clean Ru(0001) vs. amorphous SiO$_2$ with 4.1 OH/nm², initial uptake of triethylaluminium after the inhibitor (dimethylamino)trimethylsilane (100 Pa; a full layer wherever it stays), precursor at 10 Pa
functional: transition-state theory on optB88-vdW//r2SCAN+rVV10 (no better than guessing on published processes)
remark: r2SCAN+rVV10 missed its lab check on sticking probabilities; first steps on ideal surfaces, not a film's selectivity; one patch of a glass that a learned potential made; the slab has a lower form; this approach missed its lab check on selectivity; uptake on Ru(0001) is rough; uptake on SiO2 may be too high
base-10 logarithm of the uptake rate on Ru(0001) relative to SiO$_2$ at 150 °C: 12.6